Simulation summary

With r2SCAN meta-GGA, we obtain for interstitial C at the asymmetric 53° grain boundary (12 -10 -2 3)/(-4 -6 10 13) in hcp Ru (MLIP stability rank 37/123 (rank 1 most stable), solute coverage 0.77 atoms/nm²) a smallest distance between an carbon atom and any ruthenium atom of 1.91 Å, a net Bader charge of the C solute atom of -0.78 e and a Voronoi volume of the carbon solute atom of 9.9 Å^3.